DFT results

When a (100)-oriented Sn$_{5}$SSe$_{4}$ surface [No. 139] (8.4 Å film) is calculated with DFT (LDA), the electron affinity is 3.95 eV.

We ran HSEsol on Ca4Zn3Cu3Al2 [Pm] (remark: doubtful) and found that its energy of mixing from Ca2Zn3Al and Ca2Cu3Al in the P63/mmc structure is -1.523 meV/atom.

We ran hybrid DFT (HSE06) on YZrZn$_{6}$ intermetallic [No. 187] and found that its density of states within about 0.4 eV of the Fermi level is 0.341 states/eV per atom.

We ran TPSSh on Ru4Si3Ge3 [C222] (remark: doubtful: it includes the strain energy of another functional's geometry) and found that its energy of mixing from Ru2Ge3 and Ru2Si3 in the P-4c2 structure is 22.81 meV/atom.